First-principles data

| Crystal | Space group | Case | Functional | out-of-plane strain ε_⊥ for the (0001) orientation [%] |
|---|---|---|---|---|
| 2H-WTe2 | P63/mmc | -0.75% biaxial strain in the (0001) plane | rev-vdW-DF2 | 0.356 |
| InGaO3 | R32, no. 155 | (0001) biaxial strain, ε = -1.2% | DFT-PBE | 1.070 |
| Li8HfO6 | R-3 | +1% biaxial strain in the (0001) plane | DFT-PBE | -0.588 |
| In2AlP2As | P3m1, no. 156 | (0001) biaxial strain, ε = -3% | DFT-PBE | 1.679 |
| 51R-SiC | - | (0001) biaxial strain, ε = +2% | DFT-PBEsol | -0.408 |
| ZrCo6Ge6 | P6/mmm, no. 191 | (0001) biaxial strain, ε = +1% | DFT-PBE | -0.533 |
| Ta5W2C7 | R-3m | +1.5% biaxial strain in the (0001) plane | DFT (r2SCAN) | -1.166 |
| pyrargyrite Ag3SbS3 | - | (0001) biaxial strain, ε = -1.6% | DFT-PBEsol | 2.780 |
| SnC | R3m, no. 160 | (0001) biaxial strain, ε = -1.5% | DFT-PBE | 0.530 |
| rhombohedral BiAlO3 | - | (0001) biaxial strain, ε = -2% | DFT-PBEsol | 0.974 |
| W2NbCrN4 | P3m1, no. 156 | (0001) biaxial strain, ε = -1% | DFT (r2SCAN) | 0.513 |
| LaYO3 | P-3m1 | +1.6% biaxial strain in the (0001) plane | DFT (LDA) | -2.028 |
| ordered W0.5Mo0.5S1.5Te0.5 | P3m1, no. 156 | (0001) biaxial strain, ε = -1.5% | PBE+D3(BJ) | 0.530 |
| In2AlN3 | P3m1, no. 156 | (0001) biaxial strain, ε = -1% | DFT-PBE | 0.617 |
| ordered AlAs0.2Sb0.8 | R3m, no. 160 | (0001) biaxial strain, ε = +2% | DFT-PBEsol | -1.104 |
| InGaAl2O6 | R3 | +1% biaxial strain in the (0001) plane | DFT-PBE | -0.620 |
| ordered Ge0.4Si0.6C | P3m1, no. 156 | (0001) biaxial strain, ε = -1.5% | DFT-PBE | 0.330 |
| ordered InP0.8Sb0.2 | R3m, no. 160 | (0001) biaxial strain, ε = -2% | DFT-PBEsol | 1.259 |
| TaSnS2Se2 | P3m1, no. 156 | (0001) biaxial strain, ε = -0.8% | PBE+D3(BJ) | 0.447 |
| TaWMoN3 | R3, no. 146 | (0001) biaxial strain, ε = +3% | DFT (r2SCAN) | -1.725 |
| CrFeCo4Ge2 | R-3m, no. 166 | (0001) biaxial strain, ε = +2% | DFT-PBEsol | -1.109 |
| TaW2N3 | R32, no. 155 | (0001) biaxial strain, ε = +3% | DFT (r2SCAN) | -1.927 |
| Ge2Sn | P3m1, no. 156 | (0001) biaxial strain, ε = -1.5% | DFT-PBE | 0.756 |
| ordered Hf0.5Zr0.5W0.5Mo1.5 | R3m, no. 160 | (0001) biaxial strain, ε = -1.5% | DFT-PBEsol | 1.511 |